DFT results

| formula | theory | remark | result |
|---|---|---|---|
| W(110)/Li$_3$PO$_4$(110) (lithiophosphate structure) interface | r²SCAN+rVV10 with HSE06 band edges | - | electron barrier 4.31 eV |
| Nb$_3$Ge/SiGe(110) metal-semiconductor junction | r²SCAN with HSE06 band edges | - | electron barrier 0.536 eV; hole barrier 0.498 eV |
| P63/mmc Ru(0001) on Pnma GdGaO3(110) | r²SCAN+rVV10 with HSE06 band edges | this method failed a lab check: a barrier's change between two metals on one substrate; 4f levels left out | electron barrier 2.84 eV; hole barrier 2.98 eV |
| Fm-3m Al(110) on Amm2 KNbO3(010) | r²SCAN+rVV10 with HSE06 band edges | this method failed a lab check: a barrier's change between two metals on one substrate | electron barrier -0.101 eV; hole barrier 3.39 eV |
| P63/mmc La(0001) on C2/c ZnSiO3(110) | r²SCAN+rVV10 with HSE06 band edges | this method failed a lab check: a barrier's change between two metals on one substrate | electron barrier 1.36 eV; hole barrier 4.19 eV |
| Mo/CdSe(10-10) metal-semiconductor junction | r²SCAN with HSE06 band edges | this method failed a lab check: a barrier's change between two contacts on one III–V crystal; this method failed a lab check: a barrier's change between two nitrides or other such compounds on Si or Ge | electron barrier -0.426 eV; hole barrier 1.84 eV |
| cubic Ca$_3$PN(110) with a hexagonal C(0001) overlayer | r²SCAN+rVV10 with HSE06 band edges | this method failed a lab check: a barrier's change between two metals on one substrate | electron barrier 1.63 eV; hole barrier -0.0104 eV |
| Pm-3m HfIr3(100) on Fm-3m HoN(100) | r²SCAN+rVV10 with HSE06 band edges | this method failed a lab check: a barrier's change between two metals on one substrate; 4f levels left out | electron barrier 0.311 eV; hole barrier 0.519 eV |